Calculated properties

When a surface Ru atom (bonded to 2 H and 9 Ru, and to N of the adsorbate; level with the adsorbate-free surface's top heavy atom; one of 3 alike) beside intact adsorbed NH on ruthenium (0001) bearing a complete H adlayer in the fcc positions (surface coverage 0.99 nm⁻²) is calculated with r2SCAN on r2SCAN+rVV10 geometries (remark: at best metastable, as a reacted form is lower; a bond of the surface opens), the Bader charge of Ru (ground state) is 0.31 e and the Bader charge of Ru (with the core hole, counting its charge) is -0.02 e.

When the As_O defect in monoclinic gallium(III) oxide (O site, CN = 3 (Ga), d_avg = 1.87 Å, M = 1 μB (q = +2), 0 μB (q = +1), metastable at q = +2) is calculated with hybrid DFT (HSE06) (remark: one charge is never the lowest (negative U)), the mass-weighted displacement ΔQ between the charge states (+2/+1) is 2.94 amu^½ Å and the largest displacement of an atom between the charge states (+2/+1) is 0.16 Å.